DFT results

compound & system & functional & remark & result \\
\hline
gaseous SiMe2(nPr) & name: dimethyl(propyl)silicon & binary-encounter-Bethe (BEB) theory on Hartree-Fock orbitals with an ωB97M-V threshold & not checked against measurements & total electron-impact ionization cross section at 8 eV 0.244 Å²; total electron-impact ionization cross section at 10 eV 0.678 Å²; total electron-impact ionization cross section at 12 eV 1.15 Å²; total electron-impact ionization cross section at 15 eV 2.61 Å²; total electron-impact ionization cross section at 20 eV 6.64 Å²; total electron-impact ionization cross section at 30 eV 12.4 Å² \\
one Pt atom on a free-standing 1H-MoS$_2$ sheet with an O impurity on one S site of the upper surface & where it lands from above, in a periodic sheet of 81 atoms & HSE06+rVV10 on r2SCAN+rVV10 geometries & - & highest filled level relative to the vacuum (on the atom's side) -6.09 eV; lowest empty level relative to the vacuum (on the atom's side) -4.18 eV \\
reaction PhEt* → cyclo[C(CHCH3)CHCHCHCHCH]* + H* on Mo(110) & PhEt: ethylbenzene & optB88-vdW//rev-vdW-DF2 & not checked against measurements & reaction energy (each species adsorbed separately) -0.59 eV \\
originally adsorbate-free Ge(100) with buckled dimer rows in p(2×2) order, with 3.1 H nm⁻² added by adsorption & removal of one surface atom as GeH2(g), 1.28 nm² cell & r2SCAN+rVV10 & not checked against measurements; an upper bound & removal energy (at the easiest site found, with any ligands taken from the surface) 4.98 eV \\
gaseous HfFCl2 & name: dichlorofluorohafnium & ωB97X-D3(BJ) & - & Hf-F distance 1.897 Å; Hf-Cl distance (center to ligand) 2.335 Å; Cl-Hf-Cl angle 123 degrees; Cl-Hf-F angle 119 degrees \\
(Zn, F) co-doped anatase TiO$_2$ (1 Zn_Ti + 2 F_O in 8 f.u.) & lowest arrangement found, stress-free, space group P-42m, the ideal anatase cell's axes a ≤ b, single domain at 0 K and fixed strain & r2SCAN+rVV10 with PBEsol's Born charges and ε∞ & this method missed its lab check & permittivity between fields of ±1 MV/cm (along b) 55.6; polarization induced by 1 MV/cm (along b) 4.83 μC/cm²; energy density stored at 1 MV/cm (along b) 2.39 J/cm³ \\
amorphous In-Ga-Zn oxide (In:Ga:Zn = 1:3:2) & In atom (bonded to 4 O and 1 H; to 5 O without the defect; 1.99 Å from the defect) at an O vacancy holding one H (charge +1; as H on metal; the missing O was bonded to 2 In, 1 Ga and 1 Zn; nearest metals In at 2.1 Å, In at 2.2 Å, Ga at 2.2 Å, Zn at 2.6 Å and Zn at 3.6 Å) & LAK on r2SCAN geometries & such values missed their lab check, which had only other elements; a learned potential made the glass & quadrupole coupling C_Q of ¹¹⁵In -129 MHz \\
freestanding (111)-oriented HfO$_2$ thin film 5 cation layers thick, cut from the ferroelectric orthorhombic Pca2_1 phase & polar axis c, with 3 HCl taken up on each face per 45 Å² cell & r2SCAN+rVV10 & the same calculation in HSE06 missed its lab check; sensitive to the arrangement of H; the k-mesh can miss a band edge & ionisation energy (from the bulk band edge, polarization's positive face) 7.52 eV; ionisation energy (from the bulk band edge, polarization's negative face) 9.21 eV \\
NH3 adsorbed on α-quartz SiO2(10-10) with 7.6 vicinal silanols per nm² & coverage 0.76 per nm², intact & r2SCAN+rVV10 & this method missed its lab check & adsorption energy (negative if bound) -0.75 eV \\
charge-compensated Sr-doped tetragonal ZrO$_2$ (P42/nmc) with Sr on 3.12% of cation sites and vacancies on 1.56% of O sites & clamped to the polar phase's (001) plane at -1% biaxial strain, in its own lowest orientation, one quasi-random Zr31SrO63 cell & r2SCAN+rVV10 & - & mean Bader charge of Sr 1.59 e; mean Bader charge of Zr 2.69 e; mean Bader charge of O -1.35 e \\
the gas-phase ligand exchange SiHCl3 + AlH(CH3)2 → SiH2Cl2 + Al(CH3)2Cl & - & PW6B95-D3(BJ)//ωB97X-D3(BJ) & not checked against measurements & reaction enthalpy at 298 K -78.9 kJ/mol \\
amorphous 1:3:6 indium-gallium-zinc oxide & O atom (bonded to 4 Zn; 3.39 Å from the defect) at interstitial H (charge -1; as H on metal; nearest metals Zn at 1.7 Å, Zn at 1.7 Å, Zn at 2.9 Å, Ga at 3.0 Å and Zn at 3.3 Å) & DFT-r2SCAN & not checked against measurements; a learned potential made the glass; usually not the lowest form at this charge; includes a lasting rearrangement of the glass; without the cell's charged background, about 0.2 eV higher per unit of positive charge; with the core hole its sign may differ & initial-state O 1s binding-energy shift (relative to its element's mean in the defect-free film) 0.07 eV; initial-state O 1s binding-energy shift (relative to the same atom without the defect) 0.12 eV \\